Calculated properties

vacancy-ordered double perovskite Rb2SeBr6 (space group Fm-3m) (-2.4% uniaxial strain along [111]) was studied in DD-r2SCANH, where its theoretical Eg (direct) equals 3.512 eV.
In₄SSb₄Zn (space group R3m, No. 160) was studied in PET-OMat-S (machine-learned potential) (remark: without LO-TO splitting), where its ω_max(Γ) equals 274 cm^-1.
O₈SnSrV₂ (space group P3̄m1, No. 164) was studied in r²SCAN (remark: doubtful: the cell's symmetry or starting geometry may have kept it from a lower structure), where its orientationally averaged effective hole mass (harmonic average) equals 1.972 m_e.
Within r²SCAN, CaO₃Sb (space group R3̄, No. 148) (remark: doubtful) is found to have an orientationally averaged effective hole mass (harmonic average) of 1.369 m_e.
Within GGA-PBEsol, C₂MoNb (space group P6̄m2, No. 187) is found to have an elastic constant C13 of 161.5 GPa, an elastic constant C33 of 803.7 GPa, an elastic constant C44 of 150.6 GPa, a Voigt-Reuss-Hill Poisson ratio ν_VRH of 0.278, an aggregate compressional wave velocity VP of 8.190 km/s and an isotropic aggregate VS of 4.544 km/s.
B19 PtV (+3.6% uniaxial strain along [100]) was studied in GGA-PBEsol, where its theoretical Eg equals 0.00 eV.
InN₃W (space group Pmc2₁, No. 26) (+2% biaxial strain in the (001) plane) was studied in r2SCANh, where its theoretical Eg equals 1.87 eV.
Within GGA-PBEsol, Ga₅InN₆ (space group Pmm2, No. 25) is found to have an isotropic aggregate VS of 3.860 km/s and an elastic-constant Debye temperature TD of 559.1 K.